DFT results

[PBEsol] single Cu adatom at a close-packed step on Cu(100) with Al in every other edge site (remark: the same calculation in r2SCAN+rVV10 missed its lab check on barriers; the added element's arrangement is assumed): upper-terrace diffusion barrier (hopping) = 0.635 eV, migration barrier along the step bottom, by hopping = 0.346 eV, downhill hopping barrier across the step, from the upper edge = 0.746 eV, step-edge (Ehrlich–Schwoebel) barrier for interlayer hopping, descent saddle minus terrace saddle = 0.079 eV, interlayer diffusion barrier by the exchange (push-out) mechanism, from the upper step edge = 0.578 eV, E_ES (exchange), descent saddle relative to terrace saddle = -0.089 eV